{"compound": "Ta2VC3", "space_group": "No. 71", "method": "r²SCAN", "calculated band gap [eV]": 0.0}
{"compound": "orthorhombic KNbO3", "system": "shear strain of +1.5% between the [001] and [010] directions", "method": "PBE0@PBE", "calculated band gap [eV]": 4.7}
{"compound": "CsRbSn2Br6", "space_group": "P4/mmm", "system": "+1% biaxial strain in the (100) plane", "method": "r²SCAN", "calculated band gap [eV]": 0.7}
{"compound": "SnSi3", "space_group": "No. 146", "method": "HSE06@PBE", "calculated band gap [eV]": 0.8}
{"compound": "InGa3As4", "space_group": "No. 115", "measured": "In0.25Ga0.75As (alloy, F-43m): band gap 1.18 eV (film, strained on GaAs, optical measurement)", "method": "PBE0", "calculated band gap [eV]": 1.7}
{"compound": "CsPt2S3", "space_group": "No. 166", "method": "HSE06@PBE", "calculated band gap [eV]": 2.2}
{"compound": "Hf3TiS5Se3", "space_group": "P3m1", "method": "HSEsol", "calculated band gap [eV]": 0.9}
{"compound": "InAlN2", "space_group": "P3m1", "measured": "Al0.5In0.5N (alloy, wurtzite, P63mc): optical gap 2.56 eV (film, sputtered on sapphire, degenerate n-type 10^20-10^21 cm-3, Burstein-Moss shifted)", "method": "GW (G0W0@PBE)", "calculated band gap [eV]": 1.5}
{"compound": "WTi3O8", "space_group": "C222", "system": "+1.5% biaxial strain in the (010) plane", "method": "PW91", "calculated band gap [eV]": 0.0}
{"compound": "scheelite-type NaO4I", "method": "PBEsol+D3", "calculated band gap [eV]": 1.3}
{"compound": "Pb2HfTiO6", "space_group": "No. 123", "method": "HSE", "calculated band gap [eV]": 2.8}
{"compound": "BaCuRuAs2", "space_group": "No. 119", "system": "+3% [001] uniaxial strain, lateral dimensions fixed", "method": "GGA-PBEsol", "calculated band gap [eV]": 0.0}